CsRbTlBi (010) in Imm2, d_slab = 9.4 Å
functional: GAM
workfunction: 2.56 eV

V3WCr (001) in C2/m, d_slab = 17.5 Å
functional: DFT-r2SCAN
workfunction: 3.77 eV

LaY2In (100) in I-4m2, d_slab = 7.1 Å
functional: vdW-DF-cx
workfunction: 2.22 eV

CuSbS (010) in Pnma, d_slab = 7.9 Å
functional: DFT-r2SCAN
workfunction: 4.93 eV

vanadium aluminum carbide (V2AlC), (11-20) surface slab, roughly 7 angstroms thick, using the ordered phase's crystallographic axes, outermost aluminum atoms replaced by indium
functional: DFT-r2SCAN
workfunction: 3.75 eV

LaScNi2Si2 (11-20) in P-3m1, d_slab = 6.2 Å
functional: EV93
workfunction: 3.31 eV

Pd5Ag4Zn in P4/mmm, (110) surface, 4.0 Å film
functional: rev-vdW-DF2
workfunction: 5.05 eV

Pd3In (311) in Pm-3m, d_slab = 6.0 Å
functional: vdW-DF-C09
workfunction: 4.53 eV

L21 TaNi2Ga (110), d_slab = 10.4 Å
functional: DFT-HSE06
workfunction: 4.52 eV

MnPt6Ni5 in P2/m, (001) surface, 12.9 Å film
functional: DFT-r2SCAN
remark: doubtful
workfunction: 5.03 eV

CaCu9Cd2, (100) surface slab, around 8 angstroms thick, outermost cadmium swapped out for zinc
functional: DFT (LDA)
workfunction: 4.45 eV

TiCoGeSi (100) in Pmn21, d_slab = 5.7 Å
functional: DFT-r2SCAN
workfunction: 4.51 eV

Ag2Cu7 (100) in C2/m, d_slab = 10.4 Å
functional: DFT-PBEsol
workfunction: 4.58 eV

BaSr, (001) surface slab, around 10 angstroms thick, outermost strontium swapped out for calcium
functional: DFT-r2SCAN
workfunction: 2.43 eV

Pu in Fddd, (010) surface, 12.4 Å film
functional: optB86b-vdW
workfunction: 3.42 eV

Hf4GaAsN2 (11-20) in P-6m2, d_slab = 6.6 Å
functional: DFT-r2SCAN
workfunction: 3.44 eV

Zr4SnSe10, Sc substituting for Zr (site 1 of 2) in a sheet, dopant: Sc, 25%
functional: DFT-r2SCAN
workfunction: 6.41 eV

B2 uranium antimonide (110), d_slab = 10.4 Å
functional: PBEsol+SOC
workfunction: 3.92 eV

NbPt2 (110) in I4/mmm, d_slab = 11.9 Å
functional: vdW-DF-cx
workfunction: 4.66 eV

TaAgS2 (10-10) in P63/mmc, d_slab = 8.5 Å
functional: r²SCAN+D3(BJ)-ATM
workfunction: 4.32 eV

LaRhNiSi2 in I-4m2, (100) surface, 8.1 Å film
functional: mTASK
workfunction: 3.50 eV

MgZnBi, Sb substituting for Bi in a sheet, site fraction 1/8
functional: DFT-PBEsol
remark: doubtful
workfunction: 4.03 eV

LaZnNiGe2 (100) in I-4m2, d_slab = 4.1 Å
functional: DFT-HSE06
workfunction: 3.86 eV

BaMg3 (110) in Fm-3m, d_slab = 16.5 Å
functional: N12-SX
workfunction: 2.41 eV